Calculated properties

- B4AlSbP2As2 [Imm2]: DFT (r2SCAN) (remark: doubtful: the cell and its end members may not have kept one structure) mixing enthalpy with respect to Imm2 B₄AlP₃As₂ and Imm2 B₄AlSb₃As₂ 27.52 meV atom⁻¹